DFT results

| Crystal | Symmetry | Method | Result |
|---|---|---|---|
| hexagonal YPdAs | #187 | PET-OMat-S (machine-learned potential) | elastic stiffness c44 37.76 GPa; Poisson's ratio (Hill) 0.319; longitudinal sound velocity v$_l$ (polycrystalline) 4.483 km s⁻¹; S-wave velocity of the polycrystalline material 2.310 km s⁻¹; Debye temperature derived from elastic moduli 281.7 K |
| CrNi4 | I4/m | MACE-MPA-0 (machine-learned potential) | elastic stiffness c44 138.9 GPa; Poisson's ratio (Hill) 0.290; longitudinal sound velocity v$_l$ (polycrystalline) 6.269 km s⁻¹; S-wave velocity of the polycrystalline material 3.410 km s⁻¹; Debye temperature derived from elastic moduli 508.0 K |
| rhombohedral MgInGaHfO$_6$ | #146 | MACE-MPA-0 (machine-learned potential) | elastic stiffness c44 68.43 GPa; max. Γ phonon freq. (computed cell) 645.2 cm⁻¹; mixing enthalpy with respect to R3 MgGa$_2$HfO$_6$ and R3 MgIn$_2$HfO$_6$ 11.61 meV/atom; Poisson's ratio (Hill) 0.308; longitudinal sound velocity v$_l$ (polycrystalline) 6.052 km s⁻¹; S-wave velocity of the polycrystalline material 3.187 km s⁻¹ |
| cubic TiPdCuGa | #216 | GGA-PBEsol | elastic stiffness c44 86.91 GPa; Poisson's ratio (Hill) 0.413 |
| tetragonal Sr$_2$CaAlN$_3$ | #123 | SevenNet-l3i5 (machine-learned potential) | elastic stiffness c44 34.52 GPa; Poisson's ratio (Hill) 0.302; longitudinal sound velocity v$_l$ (polycrystalline) 5.354 km s⁻¹; S-wave velocity of the polycrystalline material 2.853 km s⁻¹; Debye temperature derived from elastic moduli 358.0 K |
| trigonal Mg$_3$Zn$_3$S$_4$Se$_2$ | #156 | PET-MAD-S 1.6 (machine-learned potential) | elastic stiffness c44 20.05 GPa; Poisson's ratio (Hill) 0.326; longitudinal sound velocity v$_l$ (polycrystalline) 5.194 km s⁻¹; S-wave velocity of the polycrystalline material 2.639 km s⁻¹; Debye temperature derived from elastic moduli 313.2 K |
| tetragonal SrMgGa$_2$Al | #119 | PET-OMAD-S (machine-learned potential) | elastic stiffness c44 40.80 GPa; Poisson's ratio (Hill) 0.208; longitudinal sound velocity v$_l$ (polycrystalline) 4.722 km s⁻¹; S-wave velocity of the polycrystalline material 2.866 km s⁻¹; Debye temperature derived from elastic moduli 337.8 K |
| trigonal CdHg$_5$S$_2$Te$_4$ | #156 | GGA-PBEsol | elastic stiffness c44 11.85 GPa; Poisson's ratio (Hill) 0.361; longitudinal sound velocity v$_l$ (polycrystalline) 2.906 km s⁻¹; S-wave velocity of the polycrystalline material 1.355 km s⁻¹; Debye temperature derived from elastic moduli 144.2 K |